Computed values

At the DFT-r2SCAN level, Rb2CdBr4 (I4/mmm) (on the lattice of Rb2CrBr4) (remark: without LO-TO splitting) shows a top optical phonon of 210 cm-1.
According to AM05, Cu1 La2 Pd1 (P4/mmm) has a volume of 23.4 Å³/atom.
At the DFT-PBEsol level, Pb1 Sc3 (P63/mmc) shows an energy of formation of -0.32 eV/atom.
According to DFT-PBEsol, Br1 Cl11 Cs4 Sn4 (Pm) has an energy of formation of -1.49 eV/atom.